{"formula": "BeF2(10-11) grown on SnO2(100)", "xc": "r²SCAN+rVV10", "work of separation [J/m²]": 1.13, "shortest distance across [Å]": 1.62, "interface dipole [eV]": 0.982}
{"formula": "CaMg2N2(10-11) grown on MgAl2C2(10-11), coincidence cell 3", "xc": "r²SCAN+rVV10", "work of separation [J/m²]": 2.74, "shortest distance across [Å]": 1.96, "interface dipole [eV]": -2.26}